crystal	space group	system	theory	remark	ionization potential [eV]
triclinic SeS (selenium monosulfide)	P1, No. 1	(001) slab, outermost layer half a plane of Se, subsurface S, Se and Se, from the bulk band edges	r2SCAN+rVV10	-	5.30
orthorhombic BaDy2NiO5(010) slab	Immm, No. 71	outermost layer 2 O, subsurface BaDy2NiO, from the bulk band edges	r2SCAN+U	4f levels left out	5.55
rhombohedral ZnCoF6(01-12) slab	R-3, No. 148	outermost layer F, subsurface 2 F, from the bulk band edges	hybrid DFT (HSE06)	-	11.32
orthorhombic CdSnAsP(011) slab	I212121, No. 24	outermost layer half a plane of As, subsurface Cd, from the bulk band edges	hybrid DFT (HSE06)	-	4.82
Sr3Al2P4	C2/c	(101) surface, ending in Al over P, from the bulk band edges	DFT (r2SCAN)	-	3.83
trigonal K2TiF6 (potassium hexafluorotitanate)	P-3m1, No. 164	(01-11) slab, outermost layer 2 F, subsurface F, from the bulk band edges	DFT (r2SCAN)	-	9.42
rhombohedral Rb3Cr(OH)6(11-20) slab	R-3c, No. 167	outermost layer 2 Rb, subsurface 2 O, from the bulk band edges	hybrid DFT (HSE06)	-	4.55
monoclinic Na3Al(HPO4)(PO4)(OH)	C2/m, No. 12	(100) slab, outermost layer half a plane of Na, subsurface 2 O, from the bulk band edges	hybrid DFT (HSE06)	-	7.13